DFT results

hydrogenated amorphous silicon carbonitride (SiCN:H) with 39% H (modelled as Si36N22C28H54), reaction Si-H + NH3 → Si-NH2 + H2 of one molecule with one Si-H bond, at one 1.49 Å bond picked for a low transition state, with the attacked Si bonded to 1 H, 1 N and 2 C, and the leaving H to 1 Si
functional: r2SCAN+rVV10
remark: the glass is a bond-switching model
zero-point contribution to the precursor-state energy (referenced to the gas-phase molecule and pristine glass): 0.08 eV
zero-point vibrational energy correction to ΔE_rxn (from the separated molecule and glass, by-product taken out to the gas phase): -0.18 eV

a-SiO₂ (1 OH per 6 Si, Si₃₆O₇₅H₆ supercell), reaction Si-O + H2O → Si-OH + H-O of one molecule with one Si-O bond, at one 1.62 Å bond picked for a low product, with the attacked Si bonded to 4 O, and the leaving O to 2 Si at an angle of 152° to the bond
functional: r2SCAN+rVV10
remark: the glass is a bond-switching model
zero-point contribution to the precursor-state energy (referenced to the gas-phase molecule and pristine glass): 0.10 eV
zero-point energy (ZPE) contribution to the transition state energy, referenced to the isolated molecule and the empty glass: 0.01 eV
ZPVE contribution to the reaction energy ΔEr (w.r.t. the gas-phase reactant and guest-free glass): 0.11 eV

porous organosilicate glass (SiCOH) with two methyl groups to three Si (modelled as Si27C18O45H54), reaction Si-CH3 + H2 → Si-H + CH4 of one molecule with one Si-CH3 bond, at one 1.83 Å bond picked for a low product, with the attacked Si bonded to 3 O and 1 C, and the leaving C to 3 H and 1 Si at angles of 110°, 110° and 111° to the bond
functional: r2SCAN+rVV10
remark: the glass is a bond-switching model
zero-point contribution to the precursor-state energy (referenced to the gas-phase molecule and pristine glass): 0.12 eV
zero-point vibrational energy correction to ΔE_rxn (from the separated molecule and glass, by-product taken out to the gas phase): 0.17 eV

a-SiN:H with 20 at.% H (Si₄₄N₆₂H₂₆ model), reaction Si-N + CH3OH → Si-OCH3 + H-N of one molecule with one Si-N bond, at one 1.79 Å bond picked for a low transition state and for a low product, with the attacked Si bonded to 1 H and 3 N, and the leaving N to 1 H and 2 Si at angles of 109° and 136° to the bond
functional: r2SCAN+rVV10
remark: the glass is a bond-switching model; includes a lasting rearrangement of the glass
zero-point contribution to the precursor-state energy (referenced to the gas-phase molecule and pristine glass): 0.07 eV

hydrogenated amorphous SiC with 42 atomic percent hydrogen (simulated as Si₄₀C₄₄H₆₀), reaction Si-CH3 + H2 → Si-H + CH4 of one molecule with one Si-CH3 bond, at one 1.88 Å bond picked as typical, with the attacked Si bonded to 4 C, and the leaving C to 3 H and 1 Si at angles of 109°, 112° and 113° to the bond
functional: r2SCAN+rVV10
remark: the glass is a bond-switching model
zero-point contribution to the precursor-state energy (referenced to the gas-phase molecule and pristine glass): 0.10 eV
zero-point vibrational energy correction to ΔE_rxn (from the separated molecule and glass, by-product taken out to the gas phase): 0.17 eV